| formula | space group | case | theory | remark | result |
|---|---|---|---|---|---|
| (101)-oriented Y5NiAu4 surface | P4/mmm | slab thickness = 10.3 Å | DFT (r2SCAN) | - | electron work function 3.59 eV |
| ordered Mn3Si0.75Ge0.25 | Pm-3m | - | DFT (PBEsol) | doubtful | ΔEf -0.33 eV/atom |
| Pt3Si | C2/m | Ni substituting for Pt (site 1 of 3), 1 in 24 | DFT (r2SCAN) | - | unit cell dimension a 7.704 Å; unit-cell parameter b 7.811 Å; cell parameter along the c axis 5.373 Å; average distance from the dopant site to its 2 nearest neighbors 2.357 Å; relative change in volume per atom -1.141 % |
| Hf2NbCr2C5 | R3m | neutral antisite Nb on the Hf sublattice (site 1 of 2), periodic cell with 40 atoms | PBEsol+DMFT | - | largest long-lived d-shell local moment in the paramagnetic state 0.993 μ_B; max. instantaneous d moment 2.100 μ_B |